Computed values

At the PET-MAD-S 1.6 (machine-learned potential) level, Ti2Au4Cd3 (space group No. 164) shows a stiffness matrix element C44 of 23.88 GPa, a Hill-averaged Poisson ratio of 0.402, a polycrystalline P-wave velocity of 3.337 km s⁻¹, a vt (polycrystal) of 1.350 km s⁻¹ and a Debye temperature from elastic constants of 173.1 K.